Computed values

Task: estimate the HSE06 result for a (110) slab of Sr<sub>3</sub>Mg<sub>2</sub>Au<sub>3</sub>Sn [Amm2, No. 38] (8.2 Å slab).
Answer: computed band gap E<sub>g</sub> 0.0 eV